Calculated properties

| compound | space group | case | method | remark | result |
|---|---|---|---|---|---|
| α-cristobalite SiO2(101) with 4.9 single silanols per nm² | - | band of the bend of OH bonded to B and Hf (the higher in wavenumber of 2 such; one mode per cell) at the reacting site after the step B-O-H* + HfCl4 → B-O-HfCl3* + HCl (earlier: BCl3 binds at O-H and loses Cl as HCl, then H2O replaces the grafted group's Cl with OH, releasing HCl (twice)), 1.6 nm² cell | r2SCAN+rVV10 | not checked against measurements; the product may have lower forms | infrared intensity (per cell, field normal to the surface) 21 km/mol |
| Ru(C$_{6}$H$_{4}$O$_{2}$)$_{2}$(OH)(H$_{2}$O)²⁻ (aq) | - | octahedral, doublet, ligand bound by 4 phenolic O; ligand, in any protonation state: catecholate | B3LYP-D4/C-PCM with no outer waters | - | highest harmonic wavenumber 3807 cm-1 |
| Zr substituting for Hf at the (011) twin boundary in monoclinic HfO2 | - | substituting for Hf 0.4 Å from the boundary plane, charge 0, one solute atom per 1.13 nm² | r²SCAN | not checked against measurements | segregation energy from a substitutional site in bulk HfO2 (negative if bound) -0.01 eV |
| V_O with added S near the a-La$_{2}$O$_{3}$/a-SiO$_{2}$ interface | - | 1.8 Å into the amorphous La2O3 from interface 1 | HISS | one site in one model; a metastable level in HSE06; the passivant doesn't stay bonded at the defect; the defect moves or rebonds away from this site; includes a wider rearrangement of the stack; an unsure charge correction; its depth differs with its charge; the same calculation in HSE06 missed its lab check | transition level above valence band of amorphous La2O3 (+6/+5) 4.04 eV |
| amorphous oxide of Ga and Zn in the atomic ratio 5:1 | - | O atom (neighbours Ga at 1.82 Å (which has 4 O), Ga at 1.84 Å (4 O), Zn at 1.99 Å (4 O)), defect-free, quenched sample 5 | LAK ΔSCF on r2SCAN geometries | not checked against measurements; a learned potential made the glass | core-level O 1s binding-energy shift (relative to its element's mean in the defect-free film) 0.03 eV |
| a-HfO$_{2}$/1L-WS$_{2}$ heterostructure | - | O atom (bonded to 2 Hf at 1.89 to 2.07 Å with an angle of 144°; 0.0 Å from the defect's centre; 2.0 Å into the amorphous HfO2 from the interface) at an O dangling bond (backed by one Hf) (charge -1; 2.0 Å into the amorphous HfO2 from the interface) in a stack | r2SCAN ΔSCF on HSE06+D3(BJ) geometries | atoms' shifts narrowly missed their lab check; one small model of the interface | core-level O 1s binding-energy shift (relative to the mean line inside the amorphous HfO2 without the defect) -1.39 eV |
| the aqueous cleavage of the Si-C bond of SiF3-CH(SiH3)2 (a cluster model of SiC or SiCO) by water | - | 3 further explicit waters, in pure water, associative path | LC-ωPBE-D3(BJ)/SMD//B3LYP-D4 | this method missed its lab check; a structure keeps a stray imaginary mode | Gibbs energy of the product complex relative to the separated reactants (25 °C) -56.6 kJ/mol |
| CH$_{3}$CH(CH$_{3}$)OH(ads) on I-precovered Mo(110) with an I areal density of 5.3 × 10^14 cm⁻² | - | 1.12 nm² cell | RPBE//rev-vdW-DF2 | the same calculation in rev-vdW-DF2 missed its lab check on clean surfaces | adsorption energy (negative if bound) 0.43 eV; change in adsorption energy from the clean surface (positive if weaker) 0.56 eV |
| 4H-silicon carbide | - | pair made of vanadium on the Si site and As on the Si site, 4H polytype, charge +1, spin 1/2, on the hexagonal site of Si and the quasi-cubic site of Si, about Cs symmetry, nucleus: As with 4 C at 1.91 to 1.93 Å, part of the defect, 3.17 Å from the atom with the most spin | r2SCAN on HSE06 geometries | the isotropic part lacks core polarization; in a test radical the isotropic part was over 25% off the all-electron value | isotropic ⁷⁵As hyperfine coupling a 188 MHz; axial ⁷⁵As hyperfine coupling b (A∥ = a + 2b) 7.60 MHz |
| α-PbO$_{2}$-structured TiO$_{2}$ with 1 Mg_Ti and 2 Sb_Ti substitutions in 16 formula units | - | lowest arrangement found, stress-free | PBEsol | the same calculation in r2SCAN+rVV10 missed its lab check; the rutile cell can't hold a distortion that may lower it; these methods wrongly put other TiO2 phases below rutile; the α-PbO2-type cell's phonons weren't tested | energy relative to the rutile phase -8.8 meV per formula unit |
| reaction HI* → H* + I* on Ru(0001) precovered with 1.9 (MeCp) per nm² | - | 1.59 nm² cell | optB88-vdW//rev-vdW-DF2 | the same calculation in rev-vdW-DF2 missed its lab check on clean surfaces' barriers; any barrier to entering the layer is left out | energy of the transition state relative to the gas-phase reactant -0.55 eV |
| diamond-cubic Ge | Fd-3m | Te on Ge's site, neutral, 1e20 defects/cm³ | PBEsol (partly with r2SCAN force constants) + T-matrix and Boltzmann transport | the same calculation in r2SCAN missed its lab check; from a small supercell, whose images affect the defect strongly; the host's gap nearly or wholly closes in this functional; the force constants are rough | lattice thermal conductivity at 300 K (with only the defect's mass change) 43.1 W/(m K); lattice thermal conductivity at 300 K (with only the defect's force-constant change) 36.8 W/(m K) |
| reaction Cu(cyclo[CCHCHCHCH])* → Cu* + cyclo[CCHCHCHCH]* on Al/Cu-terminated η2-CuAl(001) (axes b < c < a) | - | - | optB88-vdW//rev-vdW-DF2 | the same calculation in rev-vdW-DF2 missed its lab check | activation barrier from the adsorbed reactant 0.37 eV |
| gaseous BCl2(NC4H8) | - | name: dichloro(pyrrolidino)borane | binary-encounter-Bethe (BEB) theory on G0W0 levels//ωB97X-D3(BJ) | not checked against measurements | electron energy at the peak of the ionization cross section 72 eV |
| perovskite LaLuO3 | - | (111) film at +2% biaxial strain, space group P21/c | LDA | not checked against measurements; 4f levels left out | theoretical band gap 4.43 eV |
| a-Ga$_{2}$O$_{3}$ | - | hydroxyl's O at interstitial H (charge -1; with two electrons trapped on metals) | LAK ΔSCF on r2SCAN geometries | a learned potential made the glass; some sites may ionize in a larger cell; most sites include a lasting rearrangement of the glass | scatter (1σ) of the core-level O 1s binding-energy shift (over 34 sites) 0.54 eV |